Crystal; System; Functional; Remark; Result
near-interface N dangling bond with two Si back bonds for Si3N4 on polar-oriented Al0.25Ga0.75N; 2.7 Å into the amorphous Si3N4 from interface 1, the metal face, (0001), of Al0.25Ga0.75N against Si3N4, total charge 0, reaction: N• + H2 → N-H + H; HSE06; "one path at one site in one model; the dangling bond's spin starts on another atom; the released atom ends up bonded, not free; more than one step, with one saddle converged; not checked against measurements"; "forward barrier 0.20 eV; reverse barrier 1.89 eV"
an As dangling bond (backed by one As, one Ga and one In) near the interface of Al2O3 on As-terminated In0.5Ga0.5As(001); 1.3 Å into the In0.5Ga0.5As from interface 1, the upper As-terminated (001) face of In0.5Ga0.5As against Al2O3, total charge +1, reaction: As-H + H on an anion → bare As + H2; HSE06; "one path at one site in one model; the reactants have a lower arrangement; not checked against measurements"; "forward barrier 0.95 eV; reaction energy (final less initial state) -0.25 eV"
a Si dangling bond (backed by three Si) near the interface of HfO2 on Si(001); 0.7 Å into the Si from interface 2, the lower (001) face of Si against HfO2, total charge 0, reaction: Si• + HCl → Si-Cl + H; r²SCAN; "one path at one site in one model; the released atom ends up bonded, not free; not checked against measurements"; forward barrier 0.04 eV
an O vacancy near the interface of amorphous HfO2 on amorphous Al2O3; 1.9 Å into the amorphous HfO2 from interface 1, total charge 0, reaction: the O vacancy + H2 → 2 H on its cations; r²SCAN; "one path at one site in one model; not checked against measurements"; "forward barrier 0.10 eV; reverse barrier 1.41 eV; reaction energy (final less initial state) -1.30 eV"
Si dangling bond backed by two Si and one O near the SiO2/Si0.75Ge0.25(001) interface, with the Si0.75Ge0.25 strained to Si; 0.7 Å into the Si0.75Ge0.25 from interface 2, total charge 0, reaction: Si• + H2 → Si-H + H; HISS; "one path at one site in one model; the released atom ends up bonded, not free; the same calculation in HSE06 missed its lab check"; "forward barrier 0.62 eV; reverse barrier 0.61 eV; reaction energy (final less initial state) 0.01 eV"
Ge DB with Ge_2O backbonding near the Al2O3/Ge(001) interface; 0.3 Å into the Ge from interface 2, the lower (001) face of Ge against Al2O3, total charge +1, reaction: among the atoms of Ge-H + H in a bond of the channel, a step that breaks Ge-H, Ge-H, Ge-H and O-Al and forms Ge-H, Ge-Ge and O-H; HSE06; "one path at one site in one model; a more direct path may be much lower; not checked against measurements"; "forward barrier 0.34 eV; reverse barrier 2.57 eV"
Si dangling-bond defect with one Si–O and two Si–Si back bonds near the interface of the HfO2/nitrided SiO2 bilayer on (001)-oriented Si; 0.4 Å into the Si from interface 4, the lower (001) face of Si against SiO2, total charge 0, reaction: Si• + H2 → Si-H + H; r2SCAN+rVV10; "one path at one site in one model; the released atom ends up bonded, not free; more than one step, with one saddle converged; the same calculation in HSE06 missed its lab check"; forward barrier 0.96 eV
a Ga dangling bond (backed by three N) near the interface of SiO2 on the polar faces of Al0.25Ga0.75N; 0.6 Å into the Al0.25Ga0.75N from interface 1, the metal face, (0001), of Al0.25Ga0.75N against SiO2, total charge 0, reaction: Ga• + HF → Ga-F + H; HISS; "one path at one site in one model; the released atom ends up bonded, not free; an end point may not be fully relaxed; the start is hardly a minimum; more than one step, with one saddle converged; no saddle lies above both ends; not checked against measurements"; forward barrier 0.00 eV
host-network oxygen near the interface of a-InGaZnO4 covered by a-HfO2; 3.1 Å into the amorphous HfO2 from interface 1, total charge +1, reaction: O-H → H on another O, sought towards the channel's middle; HSE06; "one path at one site in one model; not checked against measurements"; "forward barrier 0.19 eV; reverse barrier 0.59 eV; reaction energy (final less initial state) -0.40 eV"
Si₂Ge≡Ge• centre near the SiO2/relaxed Si0.25Ge0.75(001) interface; 1.4 Å into the Si0.25Ge0.75 from interface 1, total charge 0, reaction: Ge• + H2 → Ge-H + H; r²SCAN; "one path at one site in one model; the released atom ends up bonded, not free; the same calculation in HSE06 missed its lab check"; "forward barrier 1.35 eV; reverse barrier 1.13 eV; reaction energy (final less initial state) 0.22 eV"
missing O atom near the interface of amorphous Al2O3 with amorphous InGa3Zn2O8; 5.1 Å into the amorphous Al2O3 from interface 2, total charge +1, reaction: H in the O vacancy → the vacancy + H on a nearby anion; HSE06; "one path at one site in one model; not checked against measurements"; forward barrier 1.90 eV
Si DB with Si_2O backbonding near the Al2O3/Si(001) interface; 0.6 Å into the Si from interface 1, the upper (001) face of Si against Al2O3, total charge 0, reaction: Si• + HF → Si-F + H; LC-ωPBE; "one path at one site in one model; a route with other bond changes is lower; the released atom ends up bonded, not free; not checked against measurements"; "forward barrier 1.87 eV; reverse barrier 2.12 eV"
host-network oxygen near the interface of a-InGaZnO4 covered by a-SiO2; 3.1 Å into the amorphous InGaZnO4 from interface 2, total charge +1, reaction: O-H → H on another O, sought towards the channel's middle; HSE06; "one path at one site in one model; the reactants have a lower arrangement; not checked against measurements"; "forward barrier 0.11 eV; reaction energy (final less initial state) 0.00 eV"
regular Hf–O bond near the interface between amorphous In3GaZn2O8 and amorphous HfO2 on top of it; 1.7 Å into the amorphous HfO2 from interface 2, total charge 0, reaction: Hf-O + H2 → Hf-H + H-O; HISS; "one path at one site in one model; not checked against measurements"; "forward barrier 1.32 eV; reverse barrier 0.68 eV; reaction energy (final less initial state) 0.64 eV"
Si dangling orbital (•Si≡Ge2O) in the near-interface region of HfO2/SiO2 on (001)-oriented Si0.75Ge0.25 strained to the Si lattice; 0.4 Å into the Si0.75Ge0.25 from interface 4, the lower (001) face of Si0.75Ge0.25 against SiO2, total charge 0, reaction: Si• + H2 → Si-H + H; HSE06; "one path at one site in one model; the released atom ends up bonded, not free; this method missed its lab check"; forward barrier 1.00 eV
threefold-coordinated Si atom with one dangling bond and three O neighbours, near the interface between SiO2 and Si0.5Ge0.5(001) strained to the Si lattice; 3.6 Å into the amorphous SiO2 from interface 2, total charge 0, reaction: Si• + H2O → Si-OH + H; RPBE; "one path at one site in one model; an end point may not be fully relaxed; the path dips below its start; not checked against measurements"; "forward barrier 0.64 eV; reaction energy (final less initial state) 0.01 eV"
an O vacancy near the interface of monoclinic HfO2(001) on amorphous SiO2; 0.6 Å into the amorphous SiO2 from interface 1, total charge 0, reaction: the O vacancy + H2 → 2 H on its cations; HISS; "one path at one site in one model; a lower spin state wasn't relaxed; not checked against measurements"; "forward barrier 0.40 eV; reverse barrier 2.10 eV"
dangling bond of Ge3≡Ge• type near the Ge(001)/GeO2 interface; 0.9 Å into the Ge from interface 1, total charge 0, reaction: Ge-H + H′2 → Ge-H′ + HH′; r2SCAN+rVV10; "one path at one site in one model; not checked against measurements"; "forward barrier 2.87 eV; reverse barrier 2.89 eV; reaction energy (final less initial state) -0.02 eV"
missing O atom near the interface of amorphous HfO2 with amorphous InGaZn4O7; 0.1 Å into the amorphous InGaZn4O7 from interface 2, total charge +2, reaction: H in the O vacancy + H on a nearby anion → the vacancy + H2; r²SCAN; "one path at one site in one model; not checked against measurements"; "forward barrier 0.92 eV; reverse barrier 0.08 eV; reaction energy (final less initial state) 0.84 eV"
host-network oxygen near the interface of a-InGa3Zn2O8 covered by a-HfO2; 0.7 Å into the amorphous InGa3Zn2O8 from interface 1, total charge +1, reaction: O-H → H on another O, sought towards the channel's middle; HSE06; "one path at one site in one model; not checked against measurements"; "forward barrier 0.72 eV; reverse barrier 0.60 eV; reaction energy (final less initial state) 0.12 eV"
Si(001)/Si4O5N2 interface; Si dangling bond (backed by three Si, a centre of the Pb family) near the interface, 0.9 Å into the Si from interface 1, total charge 0, reaction: Si-H → bare Si + H in a nearby bond; r²SCAN; "one path at one site in one model; the same calculation in HSE06 missed its lab check"; "forward barrier 2.44 eV; reverse barrier 0.53 eV; reaction energy (final less initial state) 1.91 eV"
Si dangling bond bonded to two C atoms and one N atom near the interface between nitrided SiO2 and 4H-SiC(11-20); 0.6 Å into the 4H-SiC from interface 1, total charge 0, reaction: Si• + H2O → Si-OH + H; r²SCAN; "one path at one site in one model; an end point may not be fully relaxed; more than one step, with one saddle converged; not checked against measurements"; forward barrier 0.85 eV
near-interface Si dangling bond backed by three C, Al2O3 on 4H-SiC(0001); 0.8 Å into the 4H-SiC from interface 1, the Si face, (0001), of 4H-SiC against Al2O3, total charge 0, reaction: Si• + H2 → Si-H + H; LC-ωPBE; "one path at one site in one model; the same calculation in HSE06 missed its lab check"; "forward barrier 0.52 eV; reverse barrier 0.15 eV; reaction energy (final less initial state) 0.37 eV"
Si(001)/SiO2 interface; Si dangling bond (backed by three Si, a model of the Pb1 centre) near the interface, 0.6 Å into the Si from interface 2, total charge 0, reaction: Si• + H2 → Si-H + H; RPBE; "one path at one site in one model; the same calculation in HSE06 missed its lab check"; forward barrier 1.13 eV